{"compound": "La2Si3O9", "space_group": "#176", "method": "r2SCAN meta-GGA", "depth of the hole polaron level [eV]": 2.06, "energy gain upon hole self-trapping [eV]": 0.76, "depth of the small hole polaron state localised on oxygen [eV]": 2.06}
{"compound": "magnesium mercury sulfide (Mg2HgS3)", "space_group": "#43", "method": "DFT-LDA", "magnetic moment [μ_B/atom]": 0.00}
{"compound": "WC-type vanadium nitride", "method": "GGA-PBEsol", "magnetic moment [μ_B/atom]": 0.00}
{"compound": "manganese aluminum silicide (MnAl2Si)", "space_group": "#136", "method": "r2SCAN meta-GGA", "G [GPa]": 90, "Young modulus [GPa]": 219}
{"compound": "Al4ZrO8", "space_group": "C2/m", "method": "HSE06 hybrid DFT", "volume per atom [Å³ per atom]": 10.7}
{"compound": "magnesium orthosilicate (Mg2SiO4)", "space_group": "#227", "system": "(211) surface", "method": "r2SCAN meta-GGA", "γ_surf [J m-2]": 1.75}
{"compound": "yttrium copper sulfide (YCu3S3)", "space_group": "#148", "system": "(11-26) surface", "method": "r2SCAN meta-GGA", "γ_surf [J m-2]": 0.54}
{"compound": "barium zinc tungsten oxide (Ba7ZnW8O32)", "space_group": "#1", "system": "no spin", "method": "B3LYP", "calculated minimum direct energy gap [eV]": 6.12, "theoretical density [g/cm^3]": 6.06}